Simulation summary

| Formula | System | Functional | Minimum W-Si distance from the solute [Å] | Minimum W-Co distance from the solute [Å] | Bader charge of solute W [e] | V_Vor(W solute) [Å³] |
|---|---|---|---|---|---|---|
| W substituted for Si in the [1-10]-tilt Σ9 (221) symmetric grain boundary of fluorite CoSi2 | most favorable segregation site, 1 solute per 1.27 nm² | r²SCAN | 2.45 | 2.63 | 0.46 | 12.6 |